Computed values

isolated W adatom on Rh(110) | transition-state theory on PBEsol (remark: the same calculation in r2SCAN+rVV10 missed its lab check on barriers; the adatom is metastable, as it's lower once it enters or rearranges the surface) | hop frequency per pathway in the second easiest direction at 25 °C 2.4e-29 s⁻¹ | hop frequency per pathway in the second easiest direction at 100 °C 3.9e-21 s⁻¹ | hop frequency per pathway in the second easiest direction at 250 °C 8.6e-12 s⁻¹ | hop frequency per pathway in the second easiest direction at 400 °C 1.3e-06 s⁻¹
a single Pt adatom on bare wurtzite ZnO(10-10) | transition-state theory on PBEsol with r2SCAN+rVV10's prefactor (remark: the same calculation in r2SCAN+rVV10 missed its lab check on barriers; the adatom is metastable, as it's lower once it enters or rearranges the surface) | hop frequency per pathway in the second easiest direction at 25 °C 6.9e-11 s⁻¹ | hop frequency per pathway in the second easiest direction at 100 °C 2.3e-06 s⁻¹ | hop frequency per pathway in the second easiest direction at 250 °C 0.34 s⁻¹ | hop frequency per pathway in the second easiest direction at 400 °C 250 s⁻¹
isolated Pt adatom on Ir(110) | transition-state theory on r2SCAN+rVV10 with PBEsol's prefactor (remark: this method missed its lab check on barriers; the program warned about an electronic state; the slab's magnetism may be an artefact) | hop frequency per pathway in the second easiest direction at 25 °C 5.9e-13 s⁻¹ | hop frequency per pathway in the second easiest direction at 100 °C 4.8e-08 s⁻¹ | hop frequency per pathway in the second easiest direction at 250 °C 0.019 s⁻¹ | hop frequency per pathway in the second easiest direction at 400 °C 24 s⁻¹
one adsorbed Cr atom on the bare (10-10) surface of AlN | transition-state theory on rev-vdW-DF2 with r2SCAN+rVV10's prefactor (remark: the same calculation in r2SCAN+rVV10 missed its lab check on barriers; assumes that the spin changes freely along the path) | hop frequency per pathway in the second easiest direction at 25 °C 1.3e-07 s⁻¹ | hop frequency per pathway in the second easiest direction at 100 °C 0.0013 s⁻¹ | hop frequency per pathway in the second easiest direction at 250 °C 45 s⁻¹ | hop frequency per pathway in the second easiest direction at 400 °C 15000 s⁻¹